Simulation summary

crystal & space group & method & phosphorus K-edge XANES linear dichroic signal [Mb] & BSE depth of the lowest-energy P K-edge XAS peak below the CBM [eV] \\
\hline
NiP$_{4}$F$_{12}$ & I$\bar{4}$3m, cubic & BSE on r²SCAN & 0.00 & 5.0 \\
CuAu-ordered GaAs$_{0.5}$P$_{0.5}$ & - & BSE on r²SCAN & 0.09 & -0.6 \\